Calculated properties

Task: estimate the LDA on PBEsol geometries result for chemical (antisite) disorder in NiAl (Pm-3m, No. 221) (long-range order parameter 0.51, where 1 is ordered and 0 random) (remark: a cell changed shape, which a film might not allow).
Answer: N(E<sub>F</sub>) 0.44 states/(eV atom) and excess energy per atom over the defect-free crystal 0.235 eV atom⁻¹

Q: What does DFT (PBEsol) give for randomly placed interstitial H atoms in Ru (P63/mmc) (12.0 per 100 lattice sites)?
A: The N(E<sub>F</sub>) is 0.75 states/(eV atom).

Task: estimate the RPBE on rescaled r2SCAN geometries result for a free-standing [110] NW (diameter 0.55 nm) of Mo<sub>2</sub>N (I4<sub>1</sub>/amd, No. 141) (12 atoms per repeat, as Mo8N4) (remark: partly reconstructed from the ideal cut; functionals differ widely on its moments; its moments gain little, and may vanish with more k-points).
Answer: Fermi-level density of states D(E<sub>F</sub>) after broadening (E<sub>F</sub> lying in the energy gap) 0.256 states/(eV atom)

Task: estimate the LDA on PBEsol geometries result for non-crystalline CoSi<sub>2</sub> (melt-quenched) (remark: not fully relaxed; a learned potential made the glass).
Answer: electronic density of states at the Fermi energy 0.35 states/(eV atom) and energy above the Fm-3m crystal 0.292 eV/atom

Q: What does RPBE on rescaled r2SCAN geometries give for a free-standing 1.01 nm diameter [100] nanowire of TaAs (I41md) (16 atoms per repeat, as Ta8As8) (remark: partly reconstructed from the ideal cut)?
A: The N(E<sub>F</sub>) is 0.582 states/(eV atom).

Q: What does r2SCAN on PBEsol geometries give for O atoms randomly occupying interstitial sites in Al<sub>3</sub>Zr (I4/mmm, No. 139) (D023 structure, 12.0 per 100 lattice sites)?
A: The N(E<sub>F</sub>) is 0.30 states/(eV atom).

Task: estimate the RPBE on rescaled r2SCAN geometries result for a free-standing 0.63 nm diameter [110] nanowire of NiSi2 (Fm-3m) (9 atoms per repeat, as Ni3Si6).
Answer: N(E<sub>F</sub>) 0.347 states/(eV atom)

Task: estimate the DFT (PBEsol) result for O atoms randomly occupying interstitial sites in Pd<sub>2</sub>Si (P-62m, No. 189) (12.2 per 100 lattice sites) (remark: from only two cells; the lattice partly rebuilt itself on relaxing; a cell changed shape, which a film might not allow).
Answer: N(E<sub>F</sub>) 0.29 states/(eV atom)

Task: estimate the RPBE on rescaled r2SCAN geometries result for a free-standing 0.64 nm thick (001) film of TiSi2 (Fddd) (with a the shortest axis and c the longest, 3 atomic layers).
Answer: N(E<sub>F</sub>) 0.773 states/(eV atom)

Task: estimate the RPBE on rescaled r2SCAN geometries result for a freestanding 1.37-nm-thick (111)-oriented thin film of Mo (Im-3m, No. 229) (15 atomic layers).
Answer: N(E<sub>F</sub>) 0.806 states/(eV atom)

Q: What does RPBE on rescaled r2SCAN geometries give for a free-standing [2-1-10] NW (diameter 0.48 nm) of MoP (P-6m2, No. 187) (4 atoms per repeat, as Mo2P2)?
A: The N(E<sub>F</sub>) is 1.30 states/(eV atom).

Q: What does RPBE on rescaled r2SCAN geometries give for a freestanding 0.67-nm-thick (110)-oriented thin film of Rh (Fm-3m, No. 225) (5 atomic layers, with 9.8 H atoms/nm² adsorbed in an ordered layer on the top face) (remark: functionals differ widely on its moments)?
A: The DOS(E<sub>F</sub>) normalised by the number of atoms in the conductor is 1.63 states/(eV atom).

Task: estimate the PBEsol + non-self-consistent spin-orbit coupling on rescaled r2SCAN geometries result for a freestanding 1.11-nm-thick (111)-oriented thin film of Ir (Fm-3m, No. 225) (5 atomic layers, with 7.8 N atoms/nm² adsorbed in an ordered layer on the top face).
Answer: DOS(E<sub>F</sub>) normalised by the number of atoms in the conductor 1.08 states/(eV atom)

Task: estimate the RPBE on rescaled r2SCAN geometries result for a free-standing [010] NW (diameter 0.6 nm) of NiSi (Pnma, No. 62) (8 atoms per repeat, as Ni4Si4).
Answer: N(E<sub>F</sub>) 0.790 states/(eV atom)

Task: estimate the r2SCAN on PBEsol geometries result for randomly distributed substitutional C on N sites in TaN (P-6m2, No. 187) (5.9 per 100 lattice sites, or 12% of the N sites).
Answer: N(E<sub>F</sub>) 0.31 states/(eV atom)

Q: What does RPBE on rescaled PBEsol geometries give for a freestanding 4.99-nm-thick (110)-oriented thin film of CoAl (Pm-3m, No. 221) (25 atomic layers)?
A: The N(E<sub>F</sub>) is 0.385 states/(eV atom).

Q: What does PBEsol + non-self-consistent spin-orbit coupling on rescaled r2SCAN geometries give for a freestanding 0.9-nm-thick (110)-oriented thin film of W (Im-3m, No. 229) (4 atomic layers)?
A: The N(E<sub>F</sub>) is 0.696 states/(eV atom).

Task: estimate the DFT (PBEsol) result for O atoms randomly occupying interstitial sites in Al<sub>3</sub>Sc (Pm-3m, No. 221) (5.8 per 100 lattice sites).
Answer: N(E<sub>F</sub>) 0.35 states/(eV atom)

Task: estimate the r2SCAN on PBEsol geometries result for randomly distributed substitutional Cu on Al sites in RhAl (Pm-3m, No. 221) (6.1 per 100 lattice sites, or 12% of the Al sites).
Answer: N(E<sub>F</sub>) 0.21 states/(eV atom)

Task: estimate the PBEsol on rescaled r2SCAN geometries result for a free-standing [001] NW (diameter 1.03 nm) of WSi<sub>2</sub> (I4/mmm, No. 139) (48 atoms per repeat, as W16Si32).
Answer: N(E<sub>F</sub>) 0.395 states/(eV atom)

Q: What does DFT (PBEsol) give for randomly distributed substitutional O on N sites in TiN (Fm-3m, No. 225) (12.0 per 100 lattice sites, or 24% of the N sites)?
A: The N(E<sub>F</sub>) is 0.44 states/(eV atom).

Task: estimate the r2SCAN on PBEsol geometries result for N atoms randomly occupying interstitial sites in Al (Fm-3m, No. 225) (2.9 per 100 lattice sites).
Answer: N(E<sub>F</sub>) 0.36 states/(eV atom)

Q: What does RPBE on rescaled r2SCAN geometries give for a free-standing 0.72 nm thick (100) film of Cu (Fm-3m) (4 atomic layers, with 7.8 O atoms/nm² adsorbed in an ordered layer on the top face)?
A: The DOS(E<sub>F</sub>) normalised by the number of atoms in the conductor is 0.410 states/(eV atom).

Task: estimate the DFT (r2SCAN) result for a free-standing [100] NW (diameter 1.55 nm) of Ag (Fm-3m, No. 225) (45 atoms per repeat).
Answer: N(E<sub>F</sub>) 0.249 states/(eV atom)

Task: estimate the DFT (r2SCAN) result for a free-standing 0.99 nm thick (110) film of CuAl2 (I4/mcm) (9 atomic layers, both faces Al-terminated and cut 1.35 Å above the next Al layer, with 4.9 O atoms/nm² adsorbed in an ordered layer on the top face).
Answer: DOS(E<sub>F</sub>) normalised by the number of atoms in the conductor 0.365 states/(eV atom)

Q: What does DFT (PBEsol) give for chemical (antisite) disorder in Mo<sub>3</sub>Si (Pm-3n, No. 223) (long-range order parameter 0.75, where 1 is ordered and 0 random)?
A: The N(E<sub>F</sub>) is 0.58 states/(eV atom) and the excess energy per atom over the defect-free crystal is 0.148 eV atom⁻¹.

Q: What does RPBE on rescaled r2SCAN geometries give for a freestanding 1.06-nm-thick (110)-oriented thin film of IrAl (Pm-3m, No. 221) (5 atomic layers, with 7.9 N atoms/nm² adsorbed in an ordered layer on the top face)?
A: The DOS(E<sub>F</sub>) normalised by the number of atoms in the conductor is 0.343 states/(eV atom).

Q: What does LDA on PBEsol geometries give for antisite disorder in CoSi (P213) (long-range order parameter 0.50, where 1 is ordered and 0 random, begun with parallel moments) (remark: the lattice partly rebuilt itself on relaxing; a cell changed shape, which a film might not allow; not fully relaxed)?
A: The N(E<sub>F</sub>) is 0.57 states/(eV atom) and the excess energy per atom over the defect-free crystal is 0.318 eV atom⁻¹.

Q: What does r2SCAN on PBEsol geometries give for amorphous Mo65Al35 (melt-quenched) (remark: a learned potential made the glass)?
A: The electronic density of states at the Fermi energy is 0.59 states/(eV atom).

Q: What does DFT (r2SCAN) give for a free-standing 1.4 nm thick (110) film of Ta (Im-3m) (6 atomic layers)?
A: The N(E<sub>F</sub>) is 1.18 states/(eV atom).

Task: estimate the RPBE on rescaled r2SCAN geometries result for a free-standing [100] NW (diameter 0.48 nm) of PtAl (P2<sub>1</sub>3, No. 198) (6 atoms per repeat, as Al3Pt3) (remark: partly reconstructed from the ideal cut).
Answer: N(E<sub>F</sub>) 0.395 states/(eV atom)

Q: What does DFT (r2SCAN) give for a freestanding 0.42-nm-thick (110)-oriented thin film of TiAl (P4/mmm, No. 123) (indices of the four-atom cell, 3 atomic layers, both faces Al-terminated)?
A: The N(E<sub>F</sub>) is 0.510 states/(eV atom).